First-principles data

compound, symmetry, system, method, remark, result
Hf2VRh5, Pbam, "Ti substituting for Hf, 1 in 8", DFT-PBEsol, -, DOS within ~0.4 eV of E_F 0.753 states/eV per atom
Sc3SiSe2, Immm, "S_Se defect, doped with 25% sulfur", r2SCAN+D3(BJ)-ATM, -, DOS within ~0.4 eV of E_F 0.326 states/eV per atom
Au3Ag4Sn2, C2/m, "neutral V_Au defect (next to 6 Ag, 3 Au and 3 Sn), 36 atoms per supercell", DFT-HSE06, -, DOS within ~0.4 eV of E_F 0.266 states/eV per atom
Pd6Sn2P, P31m, -, r2SCAN+D3(BJ)-ATM+SOC, -, DOS within ~0.4 eV of E_F 0.269 states/eV per atom
CaCu6Si2, P4/mmm, -, DFT (LDA), -, DOS within ~0.4 eV of E_F 0.294 states/eV per atom
Nb2WVS8, Pmm2, -, DFT (LDA), -, DOS within ~0.4 eV of E_F 0.623 states/eV per atom
Au5Sn2Sb2, C2/m, "neutral Sn_Sb defect, 27 atoms per supercell", DFT-HSE06, -, DOS within ~0.4 eV of E_F 0.323 states/eV per atom
NbIr2Rh, P4/mmm, -, DFT-PBEsol, -, DOS within ~0.4 eV of E_F 0.465 states/eV per atom; Voigt–Reuss–Hill shear modulus 202.7 GPa; aggregate Young's modulus Y (VRH) 503.4 GPa; elastic constant C11 533.4 GPa; elastic constant C12 210.9 GPa; elastic constant C13 229.3 GPa
Ba2MnO4, I4/mmm, "Cs substituting for Ba, 1 in 10", DFT-HSE06, not the ground state, DOS within ~0.4 eV of E_F 0.198 states/eV per atom; spin polarization near the Fermi level 50.79 %; net μ_spin per cell 14 μ_B; maximum local spin moment 2.745 μ_B
GeTe, C2/m, -, SCAN+rVV10, -, DOS within ~0.4 eV of E_F 0.276 states/eV per atom
NiSi, Pmmn, "Bi_Si defect, substituted fraction x = 1/16", AM05, -, DOS within ~0.4 eV of E_F 0.358 states/eV per atom
Mn4FeNi5, C2/m, -, HISS, -, DOS within ~0.4 eV of E_F 0.105 states/eV per atom; spin polarization near the Fermi level 99.02 %; maximum local spin moment 4.051 μ_B
HfTiC2, R3m, "Mn_Ti defect (site 1 of 4), doped with 25% manganese", DFT-PBEsol, -, DOS within ~0.4 eV of E_F 0.232 states/eV per atom; spin polarization near the Fermi level 2.94 %; net μ_spin per cell 2.455 μ_B; maximum local spin moment 2.259 μ_B
IrSn, P-3m1, "Lu substituting for Ir, 1 in 18", DFT-PBEsol, -, DOS within ~0.4 eV of E_F 0.444 states/eV per atom
D022 VAl3, I4/mmm, -, optB86b-vdW, "doubtful: the average over energy may be far from the value at the Fermi level itself, and can even change the other way", DOS within ~0.4 eV of E_F 0.290 states/eV per atom
Hf3PtCu2Zn3, P-62m, -, LAK, -, DOS within ~0.4 eV of E_F 0.618 states/eV per atom